| Formula | Symmetry | Functional | Result |
|---|---|---|---|
| orthorhombic BaYb2O4 | Pnma | r²SCAN | heat of formation -3.3 eV/atom |
| Bi3SbS6 | P21/m | r²SCAN+rVV10 | V/N 26 Å^3/atom |
| L10 PdZn (101) | P4/mmm | r²SCAN+rVV10 | specific surface energy 1.6 J/m2 |
| monoclinic La2Rh2In | C2/c | r²SCAN | magnetization M 0.0 μ_B/atom |